Calculated properties

Se6Sn2Te in C2/m was studied in r2SCAN+rVV10, where its energy of formation equals -0.29 eV/atom. A random alloy of Sr0.333Ca0.667Ta2O6 in Pnma was studied in r²SCAN, where its energy of formation equals -3.29 eV/atom.